DFT results

Crystal, Space group, Case, Method, Remark, Specific surface energy [J m⁻²]
TaSb7F40, P-1, (001) surface, r2SCAN+rVV10, -, 0.14
(100) cubic Zn2Ni3SbO8 surface, P4_332, -, r2SCAN, may be polar, 1.33